* Ni2Ge (space group Pnma), r2SCAN structure, axes b < a < c: hybrid DFT (HSE06) areal ballistic conductance for transport normal to the (001) plane 0.542 ×10¹⁵ S/m², areal ballistic conductance for transport normal to the (100) plane 0.629 ×10¹⁵ S/m², areal ballistic conductance for transport normal to the (010) plane 0.590 ×10¹⁵ S/m², areal ballistic conductance for transport normal to the (110) plane 0.625 ×10¹⁵ S/m², areal ballistic conductance for transport normal to the (101) plane 0.625 ×10¹⁵ S/m², areal ballistic conductance for transport normal to the (011) plane 0.582 ×10¹⁵ S/m²
* hydroxylated (101) face of α-cristobalite SiO2 with 4.9 OH nm⁻² present as single silanols, band of the Si-O stretch of O bonded to Hf and Si (mixed with the motion of the slab's own bonds; one mode per cell) at the reacting site after the step O-H* + Hf(MeCp)2Me(OMe) → O-Hf(MeCp)2(OMe)* + CH4, cell area 1.6 nm²: rev-vdW-DF2 (remark: not checked against measurements; the product may have lower forms) out-of-plane IR intensity per cell 290 km/mol
* clean Cu(111) vs. SiOCH modelled as methylated a-SiO2 with 2.8 Si-CH3/nm² and 1.4 OH/nm², initial uptake of (2,4-dimethylpentadienyl)(ethylcyclopentadienyl)ruthenium after the inhibitor (dimethylamino)trimethylsilane (100 Pa; a layer with a one-molecule gap in each cell wherever it stays, which leaves SiOCH with none), partial pressure of the precursor: 10 Pa: transition-state theory on optB88-vdW//r2SCAN+rVV10 (no better than guessing on published processes) (remark: r2SCAN+rVV10 missed its lab check on sticking probabilities; first steps on ideal surfaces, not a film's selectivity; one patch of a glass that a learned potential made; the limits are for a further step that takes 1 s or no time; the slab may have a lower form; this approach missed its lab check on selectivity; uptake on Cu(111) may be too high; uptake on SiOCH may be too low) lower bound on the uptake rate on Cu(111) relative to that on SiOCH at 150 °C, as log10 1.7, orders of magnitude by which uptake on Cu(111) is faster than on SiOCH at 150 °C, upper limit 3.2
* Pca2₁ Hf0.5Zr0.5O2 with 6.25% Gd on cation sites, compensated by vacancies on 1.56% of O sites, (001) film, -2% biaxial strain, Hf15Zr15Gd2O63 SQS cell, homogeneous polarization switching with polar and spacer layers interchanged: r2SCAN+rVV10 (remark: not checked against measurements) polarization switching barrier 53.6 meV per formula unit, energy offset of the reversed-polarization state from the starting state, without dopant migration 26.0 meV per formula unit, P_s = ΔP/2 along the c axis 55.0 μC/cm²
* gaseous Al(CF3), name: (trifluoromethyl)aluminium: B2GP-PLYP-D3(BJ)//ωB97X-D3(BJ) vertical ionisation energy (VIE) 8.97 eV, IP_ad 8.63 eV
* amorphous In-Zn oxide (In:Zn = 1:3), O atom (bonded to 2 In and 2 Zn; 3.01 Å from the defect) at an O vacancy holding one H (charge +1; as H on metal; the missing O was bonded to 2 In and 2 Zn; nearest metals Zn at 1.8 Å, In at 2.2 Å, In at 2.4 Å, Zn at 2.6 Å and Zn at 3.0 Å): HSE06 on r2SCAN geometries (remark: such values missed their lab check; a learned potential made the glass; the sign means little, as η is near 1) ¹⁷O quadrupolar coupling constant C_Q 1.59 MHz
* a-InGaZnO4 (cooling rate 270 K/ps), O atom (bonded to 1 In and 2 Ga; 2.91 Å from the defect) at interstitial H (charge +1; as a hydroxyl; nearest metals Ga at 2.5 Å, Zn at 2.5 Å, Ga at 2.7 Å, Ga at 3.4 Å and In at 3.4 Å): DFT (r2SCAN) (remark: such values missed their lab check; a learned potential made the glass) ¹⁷O quadrupolar coupling constant C_Q 5.93 MHz, electric field gradient asymmetry parameter 0.25
* clean (110) surface of molybdenum, reaction Mo(CO)6 → Mo(CO)5* + CO* at a full inhibitor layer of butanal (bound by butanal → C4H7O* + ½ H2; 5.9 per nm²), 1.54 nm² supercell: rev-vdW-DF2//r2SCAN+rVV10 (remark: not checked against measurements; from a constrained structure, not a true saddle) transition-state energy relative to the separated reactants 4.68 eV, activation barrier relative to the adsorbed state 5.08 eV, E_TS(inhibited) − E_TS(uninhibited), each at its best site 9.31 eV